Simulation summary

Formula  Symmetry  System  experiment  Functional  Theoretical smallest direct gap [eV]
monoclinic Pb₃CdSe₄ (lead cadmium selenide)  C2/m  under biaxial strain of -2.25% in the (010) plane  -  HSE  1.312
As2Se3  C2/m  +1.5% uniaxial strain along [100]  unstrained As2Se3 (phase not stated): smallest direct gap 2.0 eV (single crystal, 300 K, optical absorption)  r2SCAN+D3(BJ)  0.836
SrCaNBr  P63mc  -  -  evGW0@r2SCAN  3.647
rhombohedral NaBrCl₂  R3̄m  -  -  TASK  3.030
cubic Rb₂HgZnF₆ (rubidium mercury zinc fluoride)  Fm3̄m  -  -  HSE  3.686
wurtzite Si₀.₅Ge₀.₅  -  under biaxial strain of -2.4% in the (0001) plane  -  HSE  1.607
hexagonal gallium mononitride  -  -  band gap 3.4 eV (bulk)  PBE0  3.924
monoclinic Sb₂S₃ (diantimony trisulfide)  P2₁/c  -  Sb2S3 (Pnma): smallest direct gap 1.72 eV (single crystal, direct, optical absorption)  r2SCAN+D3(BJ)  1.871